First-principles data

InGaZnO4 (R3m) with Ge on 25% of the Zn sites (3.1×10²¹ cm⁻³), crystal with Ga and Zn in separate layers, periodic array of neutral dopants, at the undoped r2SCAN lattice, no spin-orbit coupling
functional: LAK on r²SCAN geometries
remark: the same calculation in HSE06 missed its lab check
optical effective mass along c (undoped host with as many electrons in rigid bands): 1.04 m_e
optical effective mass perpendicular to c (undoped host with as many electrons in rigid bands): 0.694 m_e

P-doped 2H-WS2 (P63/mmc) with 1% of S sites substituted (3.7×10²⁰ cm⁻³), non-SOC calculation, bulk layered phase, ordered array of charge-neutral dopants, undoped lattice constants from r2SCAN+rVV10
functional: r²SCAN on r²SCAN+rVV10 geometries
remark: the same calculation in HSE06 missed its lab check
optical effective mass along c (undoped host with as many holes in rigid bands): 0.788 m_e
optical effective mass perpendicular to c (undoped host with as many holes in rigid bands): 0.679 m_e

Nb-doped 2H-WSe2 (P63/mmc) with 4.17% of W sites substituted (6.7×10²⁰ cm⁻³), non-SOC calculation, bulk layered phase, ordered array of charge-neutral dopants, undoped lattice constants from r2SCAN+rVV10
functional: r²SCAN on r²SCAN+rVV10 geometries
remark: the same calculation in HSE06 missed its lab check
optical effective mass along c (undoped host with as many holes in rigid bands): 1.19 m_e
optical effective mass perpendicular to c (undoped host with as many holes in rigid bands): 0.754 m_e

Nb-doped SnO2 (P42/mnm, 4.17% of Sn sites substituted, 1.1×10²¹ cm⁻³), periodically repeated neutral dopants, lattice constants fixed at the undoped r2SCAN values, no SOC
functional: r2SCAN
remark: the same calculation in HSE06 missed its lab check; dopant states pin the Fermi level, so the carrier count is an estimate
optical effective mass along c (undoped host with as many electrons in rigid bands): 0.274 m_e
optical effective mass perpendicular to c (undoped host with as many electrons in rigid bands): 0.332 m_e

4H-SiC (P63mc) with Sb on 6.25% of the Si sites (3.0×10²¹ cm⁻³), periodic array of neutral dopants, site beside 4 C (quasi-cubic), at the undoped r2SCAN lattice, site symmetry 3m, no spin-orbit coupling
functional: TASK on r²SCAN geometries
remark: the same calculation in HSE06 missed its lab check; another form is close in energy, and other methods may prefer it
optical effective mass along c (undoped host with as many electrons in rigid bands): 1.26 m_e
optical effective mass perpendicular to c (undoped host with as many electrons in rigid bands): 0.376 m_e

crystalline InGaZnO4 (R3m) at a substitutional Hf doping level of 1.4×10²¹/cm³ (Ga-site fraction 11.1%), Ga/Zn layer-ordered crystal, periodic neutral dopants, pristine r2SCAN cell, no SOC
functional: LAK on r²SCAN geometries
remark: the same calculation in HSE06 missed its lab check
optical effective mass along c (undoped host with as many electrons in rigid bands): 0.518 m_e
optical effective mass perpendicular to c (undoped host with as many electrons in rigid bands): 0.444 m_e

InGaZnO4 (space group R3m) with 6.25% Ta substitution on the Ga sublattice (7.7×10²⁰ cm⁻³), Ga/Zn layer-ordered crystal, periodic neutral dopants, pristine r2SCAN cell, no SOC
functional: LAK on r²SCAN geometries
remark: the same calculation in HSE06 missed its lab check
optical effective mass along c (undoped host with as many electrons in rigid bands): 0.604 m_e
optical effective mass perpendicular to c (undoped host with as many electrons in rigid bands): 0.456 m_e

V-doped 2H-WS2 (P63/mmc) with 2% of W sites substituted (3.7×10²⁰ cm⁻³), non-SOC calculation, bulk layered phase, ordered array of charge-neutral dopants, undoped lattice constants from r2SCAN+rVV10
functional: r²SCAN on r²SCAN+rVV10 geometries
remark: the same calculation in HSE06 missed its lab check
optical effective mass along c (undoped host with as many holes in rigid bands): 0.788 m_e
optical effective mass perpendicular to c (undoped host with as many holes in rigid bands): 0.679 m_e

4H-SiC (P63mc) with B on 2.08% of the Si sites (1.0×10²¹ cm⁻³), periodic array of neutral dopants, site beside 4 C (hexagonal), at the undoped r2SCAN lattice, site symmetry 3m, no spin-orbit coupling
functional: HSE06 on r²SCAN geometries
remark: this method missed its lab check; another form is close in energy, and other methods may prefer it
optical effective mass along c (undoped host with as many holes in rigid bands): 0.959 m_e
optical effective mass perpendicular to c (undoped host with as many holes in rigid bands): 1.08 m_e

crystalline InGaZnO4 (R3m) at a substitutional Ta doping level of 3.1×10²¹/cm³ (Zn-site fraction 25%), crystal with separate Ga and Zn layers, neutral dopants in a periodic supercell, undoped r2SCAN lattice parameters, Cs site symmetry, without SOC
functional: HSE06 on r²SCAN geometries
remark: this method missed its lab check; another form is close in energy, and other methods may prefer it
optical effective mass along c (undoped host with as many electrons in rigid bands): 1.05 m_e
optical effective mass perpendicular to c (undoped host with as many electrons in rigid bands): 0.673 m_e

4H-SiC:Sb (P63mc, 1.56% of Si sites, [Sb] = 7.6×10²⁰ cm⁻³), charge-neutral periodic doping, hexagonal site bonded to 4 carbon atoms, cell fixed to the undoped r2SCAN lattice, dopant site symmetry 3m, no spin-orbit interaction
functional: r2SCAN
remark: the same calculation in HSE06 missed its lab check; another form is close in energy, and other methods may prefer it
optical effective mass along c (undoped host with as many electrons in rigid bands): 0.556 m_e
optical effective mass perpendicular to c (undoped host with as many electrons in rigid bands): 0.375 m_e

InGaZnO4 (R3m) with Sn on 11.1% of the Ga sites (1.4×10²¹ cm⁻³), crystal with Ga and Zn in separate layers, periodic array of neutral dopants, at the undoped r2SCAN lattice, no spin-orbit coupling
functional: r2SCAN
remark: the same calculation in HSE06 missed its lab check
optical effective mass along c (undoped host with as many electrons in rigid bands): 0.519 m_e
optical effective mass perpendicular to c (undoped host with as many electrons in rigid bands): 0.444 m_e

InGaZnO4 (R3m) with H on 1.56% of the O sites (7.7×10²⁰ cm⁻³), crystal with Ga and Zn in separate layers, periodic array of neutral dopants, site beside 1 Ga and 3 Zn, at the undoped r2SCAN lattice, no spin-orbit coupling
functional: r2SCAN
remark: the same calculation in HSE06 missed its lab check
optical effective mass along c (undoped host with as many electrons in rigid bands): 0.395 m_e
optical effective mass perpendicular to c (undoped host with as many electrons in rigid bands): 0.389 m_e

GaN (space group P63mc) doped with 1.2×10²¹ cm⁻³ S (2.78% of the N sublattice), periodically repeated neutral dopants, lattice constants fixed at the undoped r2SCAN values, no SOC
functional: TASK on r²SCAN geometries
remark: the same calculation in HSE06 missed its lab check
optical effective mass along c (undoped host with as many electrons in rigid bands): 0.409 m_e
optical effective mass perpendicular to c (undoped host with as many electrons in rigid bands): 0.465 m_e

Si3Ge in the P-4m2 structure with 2.08% substitution of Ge by As (2.5×10²⁰ cm⁻³), ordered alloy, neutral dopants in a periodic supercell, undoped r2SCAN lattice parameters, without SOC
functional: LAK on r²SCAN geometries
remark: the same calculation in HSE06 missed its lab check
optical effective mass along c (undoped host with as many electrons in rigid bands): 0.359 m_e
optical effective mass perpendicular to c (undoped host with as many electrons in rigid bands): 0.515 m_e

Nb-doped 2H-MoSe2 (P63/mmc) with 3.12% of Mo sites substituted (5.0×10²⁰ cm⁻³), non-SOC calculation, bulk layered phase, ordered array of charge-neutral dopants, undoped lattice constants from r2SCAN+rVV10
functional: r²SCAN on r²SCAN+rVV10 geometries
remark: the same calculation in HSE06 missed its lab check
optical effective mass along c (undoped host with as many holes in rigid bands): 1.41 m_e
optical effective mass perpendicular to c (undoped host with as many holes in rigid bands): 0.870 m_e